crystal & case & method & remark & result \\
\hline
an isolated pair of neutral Mg and Ti atoms & lowest electronic state found, relative to the separate atoms & scalar-relativistic r²SCAN & not checked against measurements & E_int at R = 0.45 Å 815.4 eV; E_int at R = 0.5 Å 596.2 eV; E_int at R = 0.6 Å 343.6 eV; E_int at R = 0.7 Å 217.3 eV \\
gas-phase reaction Nb(NtBu)(OtBu)3 → Nb(NtBu)(OH)(OtBu)2 + Me2C=CH2 & - & transition-state theory on ωB97M(2)//PBE0-D3(BJ) & not checked against measurements & base-10 logarithm of the high-pressure limiting rate constant (in s⁻¹) at 200 °C -13.1; base-10 logarithm of the high-pressure limiting rate constant (in s⁻¹) at 300 °C -8.3; base-10 logarithm of the high-pressure limiting rate constant (in s⁻¹) at 400 °C -4.9 \\
C6H6/Rh(211) & - & detailed balance with unit sticking on RPBE//rev-vdW-DF2 & the same calculation in rev-vdW-DF2 missed its lab check on binding energies & log10(k_des/s⁻¹) at 200 °C 7.2; log10(k_des/s⁻¹) at 300 °C 8.9; log10(k_des/s⁻¹) at 400 °C 10.1 \\
InGaZnO4 in the R3m structure with 25% Sc occupancy of the In positions (dopant density 3.1×10²¹ cm⁻³) & Ga/Zn layer-ordered crystal, periodic neutral dopants, pristine r2SCAN cell, no SOC & TASK on r²SCAN geometries & not checked against measurements & no. of free carriers per dopant (host conduction or valence band) 0.00 \\
In-Ga-O in the amorphous phase (In:Ga at. ratio 2:1) & Ga atom (bonded to 4 O at 1.81 to 1.88 Å) (the higher in coupling of 2 such), sample 1, generated by quenching, no defect introduced & HSE06 on r²SCAN geometries & such values missed their lab check; a learned potential made the glass & NQCC C_Q for Ga-71 26.5 MHz \\
the aqueous equilibrium [Ca(H2O)9]²⁺ + C2H3O2⁻ ⇌ [Ca(C2H3O2)(H2O)6]⁺ + 3 H2O & ligand, in any protonation state: acetate & LC-ωPBE-D3(BJ)/SMD//B3LYP-D4 with no outer waters & the same calculation in ωB97M-V/SMD missed its lab check; the method's mean absolute error on like measurements is 8.8 log units & decadic logarithm of the complexation constant at 25 °C 9.6 \\
the gas-phase dissociative ionization e⁻ + HfH(NMe2)2 → Hf(NMe2)2 + H⁺ + 2 e⁻ & - & ωB97M-V//ωB97X-D3(BJ) & not checked against measurements & minimum energy thermochemically required for the reaction at 0 K 16.39 eV \\
an isolated pair of neutral Cu and Cs atoms & lowest electronic state found, relative to the separate atoms & scalar-relativistic Hartree-Fock & not checked against measurements & E_int at R = 2.4 Å 1.423 eV \\